{"formula": "Be6CdHgS8", "sg": "F-43m", "xc": "HSE06", "ΔH_mix relative to Be3HgS4 (P-43m) and Be3CdS4 (P-43m) [meV per atom]": -0.021}